Simulation summary

hexagonal TaN (tantalum mononitride) in P6̄2m, No. 189, substitutional gold on the tantalum site, the lowest of the inequivalent sites; PBEsol on r²SCAN geometries (remark: not checked against measurements; may not be converged with the cell's size); solution energy (against bulk Au and bulk Ta): 4.95 eV